Crystal & System & Method & Ground-state q$_{Bader}$(Al) [e] & Δq$_{Bader}$(Al) relative to the pristine bulk [e] \\
\hline
sapphire (Al$_{2}$O$_{3}$) & silicon–vacancy complex (Si$_\text{Al}$–Va$_\text{O}$), charge -1, atom: Al with 5 O at 1.87 to 2.07 Å and 1 Si at 2.34 Å, 2.0 Å from the defect & r2SCAN & 2.37 & -0.14 \\